{"formula": "Ta3NiB5", "sg": "P-62c", "xc": "r2SCAN meta-GGA", "magnetic moment [Bohr magnetons per atom]": 0.0}
{"formula": "cubic Th6In2O", "sg": "Fm-3m", "xc": "r2SCAN meta-GGA", "magnetic moment [Bohr magnetons per atom]": 0.1}
{"formula": "Fm-3m SrCl2(110)/P63/mmc LaSeF(10-10) interface, fit 2", "xc": "r2SCAN+rVV10 with HSE06 band edges", "valence band offset of SrCl2 with respect to LaSeF [eV]": -2.05, "conduction band offset of SrCl2 with respect to LaSeF [eV]": 2.15}
{"formula": "P42/mnm IrO2(100) on I41/amd HfSiO4(101)", "xc": "r2SCAN+rVV10", "remark": "this method failed a lab check: work of separation", "ideal work of separation (W_sep) [J/m2]": 1.87}